DFT results

optB88-vdW//r²SCAN+rVV10 predicts that the reaction MoCl5 → MoCl4* + Cl* at a full inhibitor layer of methanesulfonic acid (bound by MeSO3H → CH3SO3* + ½ H2; 5.6 per nm²), less one molecule per cell, on clean TiN(100) (cell footprint 1.78 nm²) (remark: not checked against measurements; from a constrained structure, not a true saddle; the adsorbed precursor is ionized, so this holds only at about one per cell) has an activation energy from the adsorbed state of 0.47 eV.

r²SCAN+rVV10 gives the reaction Mo(CO)6 → MoC6O6* (in which its C bonds to the surface's O) on aminated (001) facet of monoclinic HfO$_{2}$ with bridge sites occupied by NH$_{2}$ at 3.8 groups/nm² and OH at 3.8 groups/nm² (cell footprint 1.06 nm²) (remark: this method missed its lab check on barriers; the slab has a lower form) an activation energy from the adsorbed state of 0.53 eV and a ΔE‡ relative to the separated reactants of -0.11 eV.